Within r2SCAN on r2SCAN+rVV10 geometries, a freestanding HfO2 membrane with (-111) faces and 8 cation layers, derived from the monoclinic P21/c polymorph (with 4 × (O replaced by 2 F) on each face per 44 Å² cell) (remark: not checked against measurements) is found to have a γ_surf (mean of both faces, relative to the crystal and free HF and H2O at 0 K) of -1.15 J/m2, a ΔE vs. bulk m-phase (P21/c) and free HF and H2O at 0 K of -194.8 meV per cation, a ΔE_rxn per O exchanged for 2 F (clean-slab reference, HF consumed, H2O formed, negative if favored) of -1.636 eV and an absolute electrostatic potential energy difference between the vacuum regions on either side of the slab of 0.00 eV. An O atom (bonded to 2 In and 2 Ga at 1.99 to 2.16 Å) in amorphous InGaZnO4 generated with a cooling rate of 270 K/ps (defect-free, quenched sample 3) was studied in LAK on r2SCAN geometries (remark: such values missed their lab check; a learned potential made the glass), where its nuclear quadrupole coupling constant C_Q of ¹⁷O equals 3.02 MHz. Within rev-vdW-DF2, an adlayer of CN on Rh(211) (1.07 nm² cell) is found to have a mean energy of formation per adspecies at a surface density of 0.9 nm⁻², relative to CH4(g), NH3(g) and H2(g) of 1.18 eV, a mean energy of formation per adspecies at a surface density of 2.8 nm⁻², relative to CH4(g), NH3(g) and H2(g) of 1.22 eV, a mean energy of formation per adspecies at a surface density of 3.7 nm⁻², relative to CH4(g), NH3(g) and H2(g) of 1.44 eV, a mean energy of formation per adspecies at a surface density of 5.6 nm⁻², relative to CH4(g), NH3(g) and H2(g) of 1.79 eV, a mean energy of formation per adspecies at a surface density of 7.5 nm⁻², relative to CH4(g), NH3(g) and H2(g) of 2.01 eV and a mean energy of formation per adspecies at a surface density of 8.4 nm⁻², relative to CH4(g), NH3(g) and H2(g) of 2.13 eV. the transition state of the gas-phase oxygen transfer MoO2F2 + CO → MoOF2 + CO2 (singlet path) was studied in ωB97X-D3(BJ), where its absolute value of the imaginary frequency equals 551 cm-1, its d(Mo–C) of the additional bond between the reactants equals 2.07 Å, its Mayer bond order of the additional Mo–C bond between the two reactants equals 0.68 and its Hirshfeld charge of the first reactant fragment equals 0.00 e. the surface reaction SiCl3OCH(CH3)2(ads) → SiCl2OCH(CH3)2(ads) + Cl(ads) on C49-TiSi2(021) with Si termination (lattice parameters a < c < b) was studied in rev-vdW-DF2 (remark: this method missed its lab check; the saddle is mainly another motion than the bond's breaking), where its E_a from the adsorbed reactant equals 0.62 eV and its E_a,app (from the gas-phase reactant) equals 0.08 eV. An O atom (bonded to 3 Hf at 2.15 to 2.20 Å and 1 Ru at 2.17 Å; 2.2 Å into the amorphous HfO2 from the electrode's outer plane) in a stack of Ru(0001)/amorphous HfO2/Ru(0001) stack was studied in PBEsol ΔSCF on r2SCAN geometries (remark: atoms' shifts narrowly missed their lab check; one small model of the interface; the stack has a lower, rebuilt form; the oxide's binding energies are probably too high), where its XPS binding energy of O 1s with respect to the Fermi level, calibrated to a single experimental line equals 530.49 eV. the dissociative attachment process e + SOCl → O + SCl⁻ in the gas phase was studied in r2SCAN-D4//ωB97X-D3(BJ) (remark: not checked against measurements), where its thermochemical onset at 0 K equals 2.68 eV. a substrate-free ZrO2 film with a thickness of 6 cation layers, cut parallel to the (001) plane of the polar Pca21 crystal (polar axis c, with 2 HF taken up on each face per 27 Å² cell, faces named by its polarization as cut) was studied in r2SCAN+rVV10 (remark: not checked against measurements; the film left that phase as it relaxed, and what it became depends on the search), where its slab energy in excess of the bulk crystal and free HF at 0 K, divided by the total area of both surfaces equals -1.008 J/m2 and its E_rel w.r.t. monoclinic P21/c bulk and HF(g) at 0 K equals -245.2 meV per cation. Within r2SCAN+rVV10, the reaction Si-O + HF → Si-F + H-O of one molecule with one Si-O bond in MgSiO3 (amorphous) (lowest found in a search over such bonds) (remark: this method missed its lab check on reaction energies; a learned potential made the glass; the search is unsure in glasses with a metal) is found to have a product-state energy with the free molecule plus empty glass as the zero of energy (negative = more stable) of -1.26 eV. A substitutional Co impurity at the Al site in monoclinic AlCu (C2/m, monoclinic) (the 2d Al site, cell with β = 125°) was studied in PBEsol (remark: not checked against measurements; it's magnetic in only some functionals), where its formation energy relative to the most stable Co site in the extreme Cu-rich limit, where a native defect has zero formation energy equals 1.12 eV, its formation energy relative to the most stable Co site in the extreme Al-rich limit, where a native defect has zero formation energy equals 2.05 eV and its formation energy relative to the most stable Co site, at the midpoint of the chemical potential range equals 1.59 eV. A recoiling O atom in SiO2 (α-quartz structure, bonded to 2 Si, 180-atom cell at 0 K, kicked along [-0.78 1 -0.22 -0.16], 89° from pointing at a bonded neighbour, on a line that passes 0.8 Å from the O atom 3.5 Å ahead, one trajectory after a recoil of 13.1 eV) was studied in HSE06 on r2SCAN geometries (remark: not checked against measurements), where its maximum potential energy along the trajectory relative to the perfect crystal equals 11.27 eV. Within ωB97M-V/SMD//B3LYP-D4, the aqueous cleavage of the B-N bond of B(OH)2-NHBH2 (a cluster model of boron nitride) by water (3 further explicit waters, in pure water, associative path) (remark: this method missed its lab check; a lower path may exist) is found to have a largest free energy barrier at 25 °C measured from the reactants or any preceding minimum of 106.2 kJ mol⁻¹ and a log10 k (Eyring, per bond, k in s⁻¹, 25 °C, pure water) of -5.8. Within ωB97M-V/SMD//B3LYP-D4, TS2 for Si–O cleavage in Si(OH)3-OSi(OH)3 (SiO2 cluster model) by F⁻ in water (6 further explicit waters, etchant at 1 mol/L, associative path; at this point: Si-O breaks) is found to have a bond order (Wiberg) of the Si–O linkage to the departing fragment of 0.20, an IAO net charge q(Si) of the central atom of 1.95 e and an IAO atomic charge on the departing O atom of -1.05 e. OH* dissociation to H* and O* on the Al-terminated θ-CuAl2(001) surface was studied in harmonic transition-state theory on optB88-vdW//rev-vdW-DF2 (remark: the same calculation in rev-vdW-DF2 missed its lab check on barriers), where its log10 k_f(200 °C) in s⁻¹ equals 7.1, its log10 k_f(300 °C) in s⁻¹ equals 8.1, its log10 k_f(400 °C) in s⁻¹ equals 8.8 and its log10 of the reverse rate constant in s⁻¹ at 300 °C, per site at unit coverages equals -0.4. Within HSE06-D3(BJ)//r2SCAN+rVV10, the reaction [C4H9S]* + Ru(tmm)(CO)3 → [C4H9S]Ru(tmm)(CO)2* + CO (Ru(tmm)(CO)3 = tricarbonyl(trimethylenemethane)ruthenium) at a full inhibitor layer of butanethiol (bound by BuSH + OH* → C4H9S* + H2O; 3.1 per nm²), less one molecule per cell, on amorphous Ta2O5 with 4.7 OH per nm² (1.27 nm² cell) (remark: not checked against measurements; one patch of a glass that a learned potential made; the slab has a lower form) is found to have an energy of the adsorbed products relative to the separated reactants of 0.53 eV and a ΔE, separated reactants → separated products of 0.69 eV. Within HSE06-D3(BJ)//r2SCAN+rVV10, the reaction Hf(CH3)2* + F* + CH4(g) → Hf(CH3)3* + HF(g) at a top Hf atom (originally bonded to 6 F) on (100) HfF4 (1.52 nm² cell) (remark: not checked against measurements) is found to have a reaction energy of the ligand's uptake of 2.98 eV. Within HSE06, Ru at a substitutional site in diamond-cubic Ge (net spin 0 μB at charge 0 and 1 μB at charge -1) (remark: the carrier changes its orbital on the way; such barriers missed their lab check, and real ones can be far lower) is found to have a classical electron-capture energy barrier from the crossing of the configuration-coordinate curves, initial charge 0 of 0.01 eV, a Marcus activation energy for electron capture by the defect in charge state 0 of 0.01 eV and a Marcus barrier height for hole trapping at the defect with charge -1 of 1.24 eV. an extra Mg atom in amorphous LaAlO3 (charge +2, mean over cells' lowest sites) was studied in r2SCAN (remark: this method missed its lab check; a learned potential made the glass), where its first-neighbour distance of the Mg atom equals 1.94 Å. Within rev-vdW-DF2, Br atom transfer from adsorbed SiBrI to the Si-terminated Mo3Si(110) surface, leaving SiI* (remark: not checked against measurements) is found to have a reaction energy E_rxn, non-interacting separate adsorbates of 0.00 eV. Within r2SCAN+rVV10, AlMe3 adsorbed on bare TiC(100) (coverage 0.82 per nm², intact) is found to have a minimum C-Ti distance between adsorbate C and surface Ti of 2.60 Å, a minimum Al-C distance between adsorbate Al and surface C of 2.07 Å and a largest-magnitude change in Al-C bond length on adsorption (signed) of 0.064 Å. the gas-phase reaction HCHO → CO + H2 was studied in transition-state theory on ωB97M(2)//PBE0-D3(BJ) with Lindemann falloff (remark: the same calculation in ωB97M-V missed its lab check on main-group rates), where its log10(k_uni/s⁻¹) at 300 °C, 100 Pa N2 buffer gas equals -21.4. Within r2SCAN+rVV10, the AlCl3 + bare WC(0001) (W-terminated) system (coverage 1.14 per nm², intact) (remark: this method missed its lab check; at best metastable, as a reacted form is lower in r2SCAN+rVV10) is found to have an energy of adsorption from half an isolated Al2Cl6 molecule of -1.91 eV. Co(iPr-dad) adsorbed on Si-terminated CoSi2(111) (iPr-dad: 1,4-diisopropyl-1,4-diazabutadiene) was studied in rev-vdW-DF2 (remark: this method missed its lab check), where its energy of formation from Co(s), CH4(g), NH3(g) and H2(g) equals 5.42 eV. Within r2SCAN+rVV10, a lone copper adatom at an A step on Cu(111) whose edge has aluminum in every second site (remark: this method missed its lab check on metal adatoms; the added element's arrangement is assumed) is found to have an energy change on adsorbing a free atom at the step's foot (negative if bound) of -3.914 eV.